Q: What does PBEsol+D3(BJ) give for Li2InGaSe4 (I-4, No. 82) (pressurized to 4.5 GPa)?
A: The cell volume per atom is 21.5 Å3/atom.

Q: What does BEEF-vdW give for HfSnPtS6 (P312)?
A: The cell volume per atom is 24.2 Å3/atom.